At the harmonic transition-state theory on rev-vdW-DF2 level, CH$_3$OH(a) → CH$_3$O(a) + H(a) on the Mo(110) surface with a preadsorbed oxygen density of 10.7 atoms/nm² (surface cell area 1.12 nm²) (remark: this method missed its lab check on clean surfaces' barriers; the layer rearranges into a lower form than its reference; the layer has a lower arrangement that the search missed) shows a log10 of the site-normalized backward rate constant in s⁻¹ at unit coverages, 300 °C of -3.1.

At the harmonic transition-state theory on optB88-vdW//rev-vdW-DF2 level, SiH$_4$* → SiH$_3$* + H*, Rh(111), 2.5 Me-amd nm⁻² precoverage (1.57 nm² cell, Me-amd: N,N'-dimethylacetamidinate) (remark: the same calculation in rev-vdW-DF2 missed its lab check on clean surfaces' barriers; a bond is so stretched that an adsorbate may be little more than its pieces; the path may rise further; only an estimate, as no saddle converged) shows a log10 of the site-normalized backward rate constant in s⁻¹ at unit coverages, 300 °C of -8.3.

At the harmonic transition-state theory on RPBE//rev-vdW-DF2 level, the reaction Ni(tmeda)(C2H5)Cl* → Ni(tmeda)Cl* + C2H5* on Al-terminated NiAl(100) (tmeda: tetramethylethylenediamine) (remark: no saddle, as the path falls straight to the products) shows a log10 of the site-normalized backward rate constant in s⁻¹ at unit coverages, 300 °C of -8.6.

At the harmonic transition-state theory on RPBE//rev-vdW-DF2 level, the dissociation of Ru(cyclo[CCHCHCHCHCH])* into Ru* and cyclo[CCHCHCHCHCH]* on the Al/Ru-terminated RuAl(110) surface (remark: the saddle has no imaginary mode on a rigid slab) shows a log10 of the site-normalized backward rate constant in s⁻¹ at unit coverages, 300 °C of 9.1.

At the harmonic transition-state theory on RPBE//rev-vdW-DF2 level, the reaction Ru(PhEt)(chd)* + O* → Ru(cyclo[CH2CHCHCHCHCH])(PhEt)* + OH* on Ru(10-11) (PhEt: ethylbenzene, chd: 1,3-cyclohexadiene) (remark: an adsorbate's ring lies on the surface, and has nearly left its metal; a lower path, on which other bonds change too, may exist) shows a log10 of the site-normalized backward rate constant in s⁻¹ at unit coverages, 300 °C of -19.2.

According to harmonic transition-state theory on rev-vdW-DF2, NH$_2$* + O* → NH* + OH* on Ir(100) (remark: this method missed its lab check on barriers) has a log10 of the site-normalized backward rate constant in s⁻¹ at unit coverages, 300 °C of 11.5.

According to harmonic transition-state theory on RPBE//rev-vdW-DF2, the reaction Co(CH$_2$CHCH$_2$)(CO)$_3$* + H* → Co(CO)$_3$* + CH$_3$CHCH$_2$* on the Co/Si-terminated CoSi$_2$(110) surface (remark: the path may rise further; only an estimate, as no saddle converged) has a log10 of the site-normalized backward rate constant in s⁻¹ at unit coverages, 300 °C of -13.3.

At the harmonic transition-state theory on RPBE//rev-vdW-DF2 level, the reaction SiFCH$_3$* → CH$_3$* + SiF* on Si/Ti-terminated C54-TiSi$_2$(131) (axes a < b < c) (remark: a reactant or product has no intact minimum) shows a log10 of the site-normalized backward rate constant in s⁻¹ at unit coverages, 300 °C of 8.5.

At the harmonic transition-state theory on rev-vdW-DF2 level, the reaction Ni(dmap)* → Ni* + dmap* on Ni/Si-terminated NiSi(111) precovered with 10.4 O per nm² (1.16 nm² cell, dmap: 1-dimethylamino-2-propoxide) (remark: this method missed its lab check on clean surfaces' barriers; the surface itself rearranges; the layer rearranges into a lower form than its reference; an adsorbed atom has sunk below the surface; the layer has a lower arrangement that the search missed; the search may have missed a lower arrangement of the layer; may include a further rebuilding of the surface; only an estimate, as no saddle converged; may be too fast, as any rise to the separated fragments isn't counted) shows a log10 of the site-normalized backward rate constant in s⁻¹ at unit coverages, 300 °C of 1.2.

At the harmonic transition-state theory on r2SCAN+rVV10//rev-vdW-DF2 level, the reaction MoCp2* → Mo(cyclo[CCHCHCHCH])(Cp)* + H* on Si-terminated tetragonal MoSi2(112) (remark: the same calculation in rev-vdW-DF2 missed its lab check on barriers; an adsorbate's ring lies on the surface, and has nearly left its metal; the barrier may be too low, as DFT didn't follow the whole path) shows a log10 of the site-normalized backward rate constant in s⁻¹ at unit coverages, 300 °C of -7.3.

According to harmonic transition-state theory on rev-vdW-DF2, the reaction Ni(CH3CH(CH3)NCHCHNC(CH3)CH3)(iPr-dad)* → Ni(iPr-dad)* + CH3CH(CH3)NCHCHNC(CH3)CH3* on Ni(111) (iPr-dad: 1,4-diisopropyl-1,4-diazabutadiene) (remark: this method missed its lab check on barriers; the saddle has no imaginary mode on a rigid slab; close to its periodic image, so may depend on the cell's size) has a log10 of the site-normalized backward rate constant in s⁻¹ at unit coverages, 300 °C of 1.2.

According to harmonic transition-state theory on rev-vdW-DF2, the reaction AlH3(N(CH3)3)* → AlH3* + N(CH3)3* on Al/Cu-terminated θ-CuAl2(101) (remark: this method missed its lab check on barriers; the barrier may be far too high, as the path may not begin at the reactant's lowest pose; it probably has a faster way to split) has a log10 of the site-normalized backward rate constant in s⁻¹ at unit coverages, 300 °C of 7.3 and a common logarithm of the reaction probability per molecule striking the surface from the gas at 300 °C of -0.1.